According to DFT-PBEsol, polar orthorhombic (Pca21) ZrO2 with Ce on 12.5% of the cation sites ((001) film at -2% biaxial strain, one quasi-random Zr28Ce4O64 cell) (remark: not checked against measurements) has an orientationally averaged static dielectric constant, clamped cell of 28.0, an ε$_{⊥}$ (static, normal to the film plane, fixed strain) of 32.4, a tr(ε$_{∞}$)/3 of 5.83, an ε$_{aa}$(0) at fixed strain, a being the long axis of 23.3, a static relative permittivity ε$_{r}$ along the b axis at constant strain of 28.2 and a static dielectric constant parallel to the polarization axis c at constant strain of 32.4.

According to RPBE//rev-vdW-DF2, SiHBr2 adsorbed on Si-terminated hexagonal MoSi2(10-11) (remark: the same calculation in rev-vdW-DF2 missed its lab check; the surface itself rearranges; some starts fell apart, so it may be short-lived) has an E$_{f}$ [HBr(g)/SiH$_{4}$(g)/H$_{2}$(g) reference] of -1.31 eV.

At the r2SCAN on r2SCAN+rVV10 geometries level, a surface Ru atom (bonded to 6 Al and 4 Ru, and to Cl of the adsorbate; 0.2 Å above the adsorbate-free surface's top heavy atom; one of 4 alike) beside intact adsorbed HfCl4 on clean (110)-oriented RuAl surface (at a coverage of 1.00/nm²) (remark: at best metastable, as a reacted form is lower) shows a ground-state Bader charge of Ru of -1.49 e and a final-state Bader charge of Ru, including the core-hole charge of -1.35 e.

According to ωB97M-V//ωB97X-D3(BJ), the gas-phase dissociation Si(nPr)(OMe)⁻ → Si(OMe) + nPr⁻ (remark: not checked against measurements) has a ΔE$_{diss}$(0 K) of 3.17 eV.

According to r2SCAN+rVV10, Y-substituted wurtzite Al$_{0.75}$Sc$_{0.25}$N (8.33% cation-site substitution) ((0001)-oriented film at -3% epitaxial strain, biaxial, one Al$_{32}$Sc$_{12}$Y$_{4}$N$_{48}$ special quasirandom structure, uniform switching through the hexagonal layered (h-BN-type) phase) (remark: not checked against measurements) has a ferroelectric switching barrier of 502.3 meV per formula unit and a relative energy of the reversed state (initial state = 0, dopants not redistributed) of 14.7 meV per formula unit.

At the binary-encounter-Bethe (BEB) theory on Hartree-Fock orbitals with an ωB97M-V threshold level, gaseous GeOBr2 (name: dibromooxogermanium) (remark: not checked against measurements) shows a 12 eV total electron ionisation (EI) cross-section of 0.341 Å², a 15 eV total electron ionisation (EI) cross-section of 1.73 Å², a 20 eV total electron ionisation (EI) cross-section of 4.60 Å², a 30 eV total electron ionisation (EI) cross-section of 8.28 Å², a 50 eV total electron ionisation (EI) cross-section of 11.2 Å² and a 70 eV total electron ionisation (EI) cross-section of 11.6 Å².

According to DFT-PBEsol, wurtzite GaN with Y on 33.3% of the cation sites (stress-free, one quasi-random Ga32Y16N48 cell) (remark: not checked against measurements) has a κ$_{⊥}$ (static, perpendicular to c, fixed strain) of 12.18 and a c-axis static dielectric constant, strain-clamped of 15.86.

According to ωB97M-V/SMD//B3LYP-D4 with no outer waters and a literature proton hydration energy, the ionic dissociation of C$_{6}$H$_{9}$N$_{3}$O$_{2}$ in liquid H2O yielding C$_{6}$H$_{8}$N$_{3}$O$_{2}$⁻ + H⁺ (ligand, in any protonation state: L-histidinate) (remark: this method missed its lab check; the method's mean absolute error on like measurements is 3.0 log units) has a pKa (25 °C) of 10.0 and a ΔG° of reaction at 25 °C of 56.9 kJ/mol.

According to RPBE, the Cu/Si/Cu sandwich with fcc (111) leads and an Si coverage of 3 atoms/nm² (bottom-up stacking order, aligned close-packed rows, the two electrodes twinned with respect to each other) (remark: the same calculation in r2SCAN missed its lab check; an idealized interface) has a work of separation at the weakest cut of 2.08 J/m2.

According to r2SCAN+rVV10, the reaction C4H7O2* + H* → C3H8 + CO2* at a full inhibitor layer of butanoic acid (bound by nPrCOOH + NH2* → C4H7O2* + NH3; 4.3 per nm²) on a-Si$_{3}$N$_{4}$ with 4.3 NH$_{2}$/nm² and 4.3 NH/nm² (1.16 nm² periodic slab model) (remark: this method missed its lab check on layers' densities and losses; its edge-sharing tetrahedra may be unusually reactive; one patch of a glass that a learned potential made; the slab has a lower form) has an activation energy E$_{a}$ of 3.61 eV, an energy change of reaction, with the products still adsorbed of 0.32 eV, a ΔE$_{rxn}$ to the separated products of 0.63 eV and a by-product desorption energy of 0.31 eV.

According to PBEsol + a Boltzmann size-effect model, L10 ZnPt (single-crystalline, specularity parameter p = 0, average over crystal orientations) (remark: not checked against measurements; its bulk resistivity comes from a calculation that missed its lab check) has a resistivity at 295 K for a film thickness of 5 nm of 12.2 μΩ-cm, a resistivity at 295 K for a film thickness of 10 nm of 8.10 μΩ-cm, a resistivity at 295 K for a film thickness of 20 nm of 5.76 μΩ-cm and a resistivity at 295 K for a film thickness of 50 nm of 4.18 μΩ-cm.

According to DD-r2SCAN, a substitutional Se dopant in Ge (net spin moment: 1 μB for charge +1, 0 μB for charge 0) (remark: such values missed their lab check) has an emission linewidth at 0 K for electron capture by the +1 charge state of 0.03 eV and an emission bandwidth at 0 K for hole capture by a center of charge 0 of 0.03 eV.

At the DFT-HSE06 level, a vacancy on the O sublattice paired with a La atom occupying a Hf lattice site in m-HfO$_{2}$ (3-fold Hf-coordinated O site, mean distance 2.08 Å, total magnetic moment 1 μB for q = 0 and 0 μB for q = -1) (remark: such values missed their lab check) shows an E(q = 0, R$_{eq}$ of q = -1) − E(q = 0, R$_{eq}$ of q = 0) of 0.96 eV, a dimensionless Huang–Rhys coupling constant S for the defect relaxing in charge state 0 from its charge -1 geometry of 28, an effective phonon energy ħΩ in charge state 0, along the 0/-1 configuration coordinate of 28 meV, an E(q = -1, R$_{eq}$ of q = 0) − E(q = -1, R$_{eq}$ of q = -1) of 0.91 eV, a dimensionless Huang–Rhys coupling constant S for the defect relaxing in charge state -1 from its charge 0 geometry of 27 and an effective phonon energy ħΩ in charge state -1, along the 0/-1 configuration coordinate of 26 meV.

At the transition-state theory with Eckart tunneling on CCSD(T)//ωB97X-D3(BJ) level, gas-phase ligand exchange between NbCl$_{5}$ and AlH(CH$_{3}$)$_{2}$ to form NbHCl$_{4}$ and Al(CH$_{3}$)$_{2}$Cl (remark: not checked against measurements; in ωB97M-V at 300 °C it's limited by collisions, so only an upper bound; overstated, as the saddle lies below the reactants; its basis overbinds saddles with such heavy atoms, so the barrier is probably too low) shows a log10 of the bimolecular rate constant in cm³/(molecule·s) at 100 °C (high-pressure limit) of -9.5, a log10 of the bimolecular rate constant in cm³/(molecule·s) at 200 °C (high-pressure limit) of -9.4, a log10 of the bimolecular rate constant in cm³/(molecule·s) at 300 °C (high-pressure limit) of -9.4 and a log10 of the bimolecular rate constant in cm³/(molecule·s) at 400 °C (high-pressure limit) of -9.4.

According to ωB97M-V//ωB97X-D3(BJ), the gas-phase ion-pair formation e⁻ + Si(NH2)(NMe2)2 → Si(NMe2)2⁺ + NH2⁻ + e⁻ (remark: not checked against measurements) has a thermodynamic threshold energy at 0 K of 9.28 eV.

At the transition-state theory on ωB97M-V//PBE0-D3(BJ) level, the gas-phase reaction BMe2(vinyl) → BHMe2 + C2H2 (remark: not checked against measurements) shows a log10 of the first-order rate coefficient at the high-pressure limit, in s⁻¹, at 200 °C of -11.6, a log10 of the first-order rate coefficient at the high-pressure limit, in s⁻¹, at 300 °C of -7.2 and a log10 of the first-order rate coefficient at the high-pressure limit, in s⁻¹, at 400 °C of -4.1.